| Formula | Space group | Case | Theory | Remark | Result |
|---|---|---|---|---|---|
| tetragonal La₂MgSb₂ | P4/mbm, no. 127 | 121Sb nuclear gamma resonance (NGR) spectrum | r²SCAN+rVV10 | - | δIS (Sb, rel. to InSb) 1.14 mm/s; Sb quadrupole interaction eQV_zz -5.87 mm/s; electric field gradient (EFG) Vzz at antimony nuclei 13.4 ×10²¹ V/m²; quadrupole asymmetry parameter for antimony 0.03 |
| orthorhombic PtCu₂Au | Cmmm, no. 65 | - | r2SCAN | metallic, and in good metals electrons carry most of the heat | Pugh's ductility index (B/G) 3.21; longitudinal speed of sound 4.15 km/s; transverse elastic wave velocity vt 1.95 km/s; mean sound speed 2.19 km/s; Debye temperature θD 271 K; κ_min 0.77 W/mK |
| trigonal Cs₂GdYS₄ | P3̄m1, no. 164 | - | r²SCAN+rVV10 shifted to the HSE06 gap | - | n⊥c (λ = 589 nm) 2.31; n (E ∥ c, λ = 589 nm) 2.24 |
| trigonal KHgSbBr₆ | P312, no. 149 | - | r²SCAN+rVV10 | - | ΔE(VB1–VB2) 0.49 eV |
| CaAgAu3 | Cmcm | - | r2SCAN | - | 400–700 nm absorption cross section per volume of a sphere in water in the small-particle limit 30 μm²/μm³; 700–1350 nm absorption cross section per volume of a sphere in water in the small-particle limit 4.5 μm²/μm³ |
| monoclinic SrAg₃As₂ | C2/m, no. 12 | - | r2SCAN | - | real permittivity ε′ at 633 nm 10; absorptive part ε2 of the complex permittivity for 633 nm light 12 |
| monoclinic Ni₃Pt₂Cu | C2/m, no. 12 | - | r2SCAN | - | density of states at the Fermi energy including spin-orbit interaction 1.03 per eV per atom; E_coh (SOC) 4.72 eV atom⁻¹ |
| orthorhombic Y₂RhIrGa₄ | Amm2, no. 38 | - | r2SCAN | - | real permittivity ε′ at 633 nm -1.0; absorptive part ε2 of the complex permittivity for 633 nm light 18 |
| monoclinic Rh₅Ir | C2/m, no. 12 | - | r2SCAN | - | N_4d(EF) of Rh in states/(eV·Rh atom) 1.11; N_5d(EF) of Ir in states/(eV·Ir atom) 1.10 |
| LiSrCuF6 | P312 | - | r2SCAN | - | mh (∥ ab) 9.8 mₑ; effective hole mass along the crystallographic c axis 12 mₑ |
| orthorhombic AgScSnSe₄ | Imma, no. 74 | - | r²SCAN+rVV10 | - | perceptual lightness L* 63; CIELAB a* -3; b* (CIELAB color) 0.00; CIELAB chroma 3 |
| Hf6Fe16Si7 | Fm-3m | - | r2SCAN | - | formation energy from the elements -0.4 eV atom⁻¹ |
| triclinic CaPd₇Au₄ | P1̄, no. 2 | - | r2SCAN | - | plasma frequency 4.05 eV; rms band velocity at the Fermi level 5.65 ×10⁵ m/s; ρλ 18.9 ×10⁻¹⁶ Ω m²; minimum plasma frequency 3.46 eV; largest principal plasma frequency 4.63 eV; electrical resistivity times electron mean free path (ρ·λ) for transport along the best axis 15.2 ×10⁻¹⁶ Ω m² |
| BaMgAgAl2 | Imm2 | - | r2SCAN | - | stiffness coefficient c44 31.4 GPa; stiffness coefficient c55 32.0 GPa; stiffness coefficient c66 19.8 GPa |
| triclinic C₁₂H₂₁ClO₃Sn₂ | P1̄, no. 2 | - | r²SCAN+rVV10 | - | conduction-band effective mass 0.69 mₑ |
| trigonal SrBiOsO₆ | P3̄1c, no. 163 | - | r2SCAN | - | nearest-neighbour bond length d(Os–O) 1.90 angstrom; nearest-neighbour bond length d(Bi–O) 2.26 angstrom; nearest-neighbour bond length d(Sr–O) 2.53 angstrom |
| triclinic SbOF₃ | P1̄, no. 2 | - | r²SCAN+rVV10 | - | formation energy from the elements -2.1 eV atom⁻¹ |
| triclinic C₉H₆S₂ | P1̄, no. 2 | - | r²SCAN+rVV10 | - | conduction-band effective mass 3.60 mₑ |
| orthorhombic Sc₆AsS₄ | Cmcm, no. 63 | - | HSE06 | - | calculated band-gap energy 0.0 eV |
| tetragonal Sc₄Ir₃Ag | P4/mmm, no. 123 | - | r2SCAN | - | perceptual lightness L* 76; CIELAB a* 4; b* (CIELAB color) 19; CIELAB chroma 19 |
| rhombohedral Na₄Mn₃CrSe₈ | R3̄m, no. 166 | - | r2SCAN | - | N_3d(EF) of Mn in states/(eV·Mn atom) 0.43; N_3d(EF) of Cr in states/(eV·Cr atom) 0.10; N_4p(EF) of Se in states/(eV·Se atom) 0.44 |
| monoclinic BiCuSnSe₃ | P2₁/m, no. 11 | - | r²SCAN+rVV10 | - | bulk modulus (K) 35.6 GPa |
| tetragonal Rb₂ScInTe₄ | I4̄2m, no. 121 | - | r²SCAN+rVV10 shifted to the HSE06 gap | - | n⊥c (λ = 589 nm) 2.59; n (E ∥ c, λ = 589 nm) 2.94 |
| monoclinic SrPd₄Ge | C2/m, no. 12 | - | r2SCAN | - | electric field gradient (EFG) Vzz at strontium nuclei -3.08 ×10²¹ V/m²; quadrupole asymmetry parameter for strontium 0.01; magnitude of e²qQ/h at the Sr site 22.7 MHz; highest ν_NQR(Sr) 3.78 MHz; electric field gradient (EFG) Vzz at germanium nuclei -4.79 ×10²¹ V/m²; quadrupole asymmetry parameter for germanium 0.53 |